Computed values

r²SCAN+rVV10 gives olivine-type Ca2SiSe4 (110) (terminated by Se over Se, from the bulk band edges) an ionization potential (IP) of 6.53 eV.
DFT (r2SCAN) gives a single tantalum impurity atom in eta2-CuAl (remark: it replaces Al; with a chemical potential of -0.26 eV for the replaced atom) an enthalpy of solution from the pure element of 1.47 eV.
DFT (r2SCAN) predicts that the (100) surface of Ga2GeO4 (space group Ama2) (ending in GeO over O, from the bulk band edges) has an EA of 3.03 eV.
DFT (r2SCAN) predicts that FeB (001) (space group I41/amd) (terminated by Fe over B) has a vacuum work function of 4.50 eV. When FeB (Pnma) is measured, the work function is 3.6 eV.
r²SCAN+rVV10 gives CaLaBi6 (112) (space group P4/mmm) (terminated by CaLaBi6 over CaLaBi6) a vacuum work function of 3.95 eV.
DFT (r2SCAN) predicts that a substitutional fluorine impurity at the carbon site complexed with a vacant silicon site in 4H-SiC (space group P63mc) has an ε(2+/+) − E_v of 0.33 eV, an ε(+/0) − E_v of 1.34 eV, an ε(0/−) − E_v of 1.70 eV, an ε(−/2−) − E_v of 2.23 eV and an ε(2−/3−) − E_v of 2.49 eV.
DFT (r2SCAN) predicts that P migration by the vacancy mechanism in GaN (wurtzite, on N's site, paired with a vacancy of N, charge +1) (remark: this method missed its lab check) has a migration barrier in all three dimensions of 4.38 eV.
DFT (r2SCAN) predicts that YRhB4 (041) (space group Pbam) (terminated by 2 B over B) has an outward relaxation of surface B atoms relative to the slab center of -0.16 angstrom.